Simulation summary

Cs2NaCoC6N6 [Fm-3m, No. 225] by PET-OMat-S (machine-learned potential) -> shear modulus (Hill average) 8.86 GPa, Young's modulus (Hill average) 23.42 GPa, elastic constant C11 46.17 GPa, elastic constant C12 9.81 GPa, elastic constant C44 5.23 GPa, Poisson's ratio (Hill average) 0.322
CdCrSi4O10 [P4/ncc] by HISS -> shear modulus (Hill average) 39.78 GPa, Young's modulus (Hill average) 107.4 GPa, elastic constant C11 231.7 GPa, elastic constant C12 106.3 GPa, elastic constant C13 74.06 GPa, elastic constant C33 145.7 GPa
Ga4SbAs3 [Cm, No. 8], uniaxial strain ∥ [001]: -1.5% by PBEsol -> calculated band gap 0.00 eV [expt.: GaAs0.75Sb0.25 (alloy, F-43m): band gap 1.08 eV (film, 300 K, photoemission)]
WO2 [C2/c, No. 15] by rev-vdW-DF2 -> energy of formation -1.96 eV per atom [expt.: WO2 (P21/c): formation enthalpy -570 kJ/mol (298 K)]
Rh8Ge [I4/mmm], -3% biaxial strain in the (110) plane by PBEsol -> volume 13.3 Å³ per atom
TaCrGe [P-62m] by MS-B86bl (remark: doubtful: it includes the strain energy of another functional's geometry) -> energy of formation -0.23 eV per atom
LaAuPb [P6_3mc, No. 186] by PBEsol (remark: without LO-TO splitting) -> top optical phonon 136 cm⁻¹
In3Au2Co2Sb3 [P3m1, No. 156] by PET-OMat-S (machine-learned potential) -> shear modulus (Hill average) 24.06 GPa, Young's modulus (Hill average) 65.11 GPa, elastic constant C11 104.4 GPa, elastic constant C12 59.49 GPa, elastic constant C13 58.78 GPa, elastic constant C33 101.1 GPa
Sr2Au3AlGa4 [P-4m2] by SevenNet-l3i5 (machine-learned potential) (remark: without LO-TO splitting) -> top optical phonon 225 cm⁻¹
MoW6Al [P4/mmm, No. 123] by MACE-MPA-0 (machine-learned potential) (remark: without LO-TO splitting) -> top optical phonon 296 cm⁻¹
LiLaPt2Al2 [P-3m1, No. 164] by PET-MAD-S 1.6 (machine-learned potential) -> elastic constant C44 21.76 GPa, Poisson's ratio (Hill average) 0.353, longitudinal speed of sound in a polycrystal 3.689 km/s, transverse speed of sound in a polycrystal 1.758 km/s, elastic Debye temperature 221.4 K
TaMoIr2Co4 [Cmmm, No. 65], +1.5% strain along [001], no Poisson relaxation by PBEsol -> mean distance to the nearest neighbour 2.578 Å, shortest distance from Co to its first shell of neighbours 2.559 Å, longest distance from Co to its first shell of neighbours 2.638 Å
Hf2GeSiO8 [I-4, No. 82] by WC (remark: doubtful: it includes the strain energy of another functional's geometry) -> energy of formation -2.90 eV per atom
Y4SeO2 [R-3m, No. 166], -0.5% isotropic strain within the (11-20) plane by r²SCAN -> density of states within about 0.2 eV of the Fermi level 0.431 states/eV per atom, energy relative to the unstrained cell 0.582 meV/atom, mean in-plane stress, positive in tension -0.958 GPa
GaScB2N4 [I-4m2, No. 119] by PET-OMAD-S (machine-learned potential) (remark: doubtful: it relaxed to a cell whose proportions differ from the given one's by over 8%; without LO-TO splitting) -> top optical phonon 1570 cm⁻¹
BiS2 [C2/m, No. 12], uniaxial strain ∥ [001]: +1.6% by rev-vdW-DF2 -> hole mass (harmonic mean over directions) 0.316 m_e, energy relative to the unstrained cell 0.715 meV/atom, uniaxial stress, positive in tension 0.649 GPa
Li3SeH [Pm-3m, No. 221] by HSE06 -> calculated band gap 4.52 eV
Na2CuSbS4 [Amm2], -3% biaxial strain in the (001) plane by vdW-DF2 (remark: doubtful) -> density of states within about 0.2 eV of the Fermi level 0.685 states/eV per atom
In2Al3AsBi4 [R3m, No. 160], in the unit cell of In2Al3AsSb4 by r²SCAN -> elastic constant C44 20.31 GPa, Poisson's ratio (Hill average) 0.331, longitudinal speed of sound in a polycrystal 3.716 km/s, transverse speed of sound in a polycrystal 1.868 km/s, elastic Debye temperature 200.0 K
Mg4HgPbSe4Te2 [Cm, No. 8], +1.5% isotropic strain within the (010) plane by HSE06 -> calculated band gap 1.65 eV
MoNi2Zn [P4/mmm, No. 123] by PBEsol -> volume 12.1 Å³ per atom
Fe2AgS4 [Fd-3m, No. 227] by r²SCAN (remark: not the ground state) -> density 4.833 g/cm³, mean distance to the nearest neighbour 2.327 Å, lattice constant a 9.851 Å, mean distance from the Fe site to its 6 nearest neighbours 2.313 Å
Sr2HfPtO6 [C2/m, No. 12] by r²SCAN -> energy of formation -2.76 eV per atom
Ru3RhCo6 [P3m1], +4.5% uniaxial strain along [1-100] by r²SCAN -> calculated band gap 0.00 eV